Calculated properties

Compound, Symmetry, Method, Lowest zone-center optical phonon frequency (negative if imaginary) [cm-1]
Ca₄CSI₂, "C2/m, No. 12", MACE-MPA-0 (machine-learned potential), 59.15